DFT results

Formula & Space group & experimental value & Functional & Density [g/cm³] \\
\hline
rhombohedral BaTiO3 & R3m & BaTiO3 (perovskite, P4mm): density 6 g/cm³ (approximate) & DFT (PBEsol) & 6.10 \\
Au1 Cl1 F1 & I$\bar{4}$2d & - & rev-vdW-DF2 & 6.64 \\